Computed values

compound & space group & system & theory & result \\
\hline
Mg$_2$FeRh$_4$Ge & P4/mmm & - & r2SCAN+rVV10 & density of states within about 0.4 eV of the Fermi level 0.234 states/eV per atom; spin polarisation near the Fermi level 0.34 %; largest spin moment on one atom 3.531 μB \\
Gd$_2$ZnO$_4$ & C2/m & Li-on-Zn substitution, site fraction 1/4 & SevenNet-0 (machine-learned potential) & substitution energy -0.46 eV \\
(110) CaAgGa$_4$ surface & C2/m & film 15.3 angstroms in thickness & PBEsol & work function 3.92 eV \\
orthorhombic CZGS & - & As dopant on a S site (site 1 of 3), 1 out of 16 & r2SCAN & substitution energy 1.54 eV \\
Co$_3$Ni$_4$Al$_7$ & P4mm & - & LDA & density of states within about 0.4 eV of the Fermi level 0.493 states/eV per atom \\
GeS2O8 & C2/m & P substituting for O (site 2 of 3), 1 in 24 & PBEsol+D3(BJ) & net spin moment of the cell 1 μB; largest spin moment on one atom 0.351 μB \\
(001) Nb$_4$InTe$_4$Se$_4$ surface & F-43m & film 11.0 angstroms in thickness & PBEsol & work function 4.84 eV \\
Sr2SnSb2 & P4/mbm & (100) surface, 4.1 Å film & r2SCAN+SOC & theoretical band gap 0.00 eV \\